Within DFT (r2SCAN), AuVS₂ (R-3m) is found to have a closest Au–S contact distance of 2.30 Å and a closest V–S contact distance of 2.42 Å.
Y₃MnGa₁₂ (P4/mmm) was studied in DFT (r2SCAN), where its Ga–Ga nearest-neighbor distance equals 2.77 Å, its closest Mn–Ga contact distance equals 2.77 Å and its closest Y–Ga contact distance equals 2.96 Å.
KVI4 (P-1) was studied in r2SCAN+U+rVV10, where its closest V–I contact distance equals 2.75 Å and its closest K–I contact distance equals 3.46 Å.
Sr₆Cu(CN₂)₂N₃ (P2₁/c) was studied in DFT (r2SCAN), where its closest C–N contact distance equals 1.23 Å, its closest Cu–N contact distance equals 1.88 Å and its closest Sr–N contact distance equals 2.54 Å.
YZr₂Ti₂ (P4/mbm) was studied in DFT (r2SCAN), where its Ti–Ti nearest-neighbor distance equals 2.82 Å, its closest Zr–Ti contact distance equals 2.95 Å and its closest Y–Ti contact distance equals 3.26 Å.
Ti₅Ta₂Rh (Fmm2) was studied in DFT (r2SCAN), where its Ti–Ti nearest-neighbor distance equals 2.68 Å, its closest Ti–Ta contact distance equals 2.72 Å and its closest Ti–Rh contact distance equals 2.76 Å.
Within DFT (r2SCAN), La₂PdPt₃P₄ (P-4m2) is found to have a closest Pt–P contact distance of 2.42 Å, a closest Pd–P contact distance of 2.52 Å and a closest La–P contact distance of 3.21 Å.
Within DFT (r2SCAN), Ba₂NiAuN (P4/mmm) is found to have a closest Ni–N contact distance of 1.78 Å, a closest Ba–N contact distance of 2.88 Å and a closest Ba–Au contact distance of 3.39 Å.